Calculated properties

silicon, As_Si–S_Si complex, lowest formation energy configuration for each q by HSE06 (remark: a charge isn't stable at this strain) → change in formation energy at +2% biaxial strain in the (001) plane in the most favourable orientation (charge 0) -131 meV